DFT results

[r2SCAN molecular dynamics] H-passivated Si(110) (one H per top-layer Si), recoil ejection of H from the surface, one trajectory, outermost H atom with 1 H-Si bond to the surface given 3.763 eV at 25° from the outward surface normal, random unshadowed azimuth, cell area 1.25 nm², T = 0 K: kinetic energy of H along the surface normal at t = 2.47 fs = 2.07 eV, kinetic energy of H along the surface normal at t = 5.16 fs = 0.93 eV, kinetic energy of H along the surface normal at t = 10.52 fs = 0.25 eV, kinetic energy of H along the surface normal at t = 21.75 fs = 0.05 eV, kinetic energy of H along the surface normal at t = 46.34 fs = 0.01 eV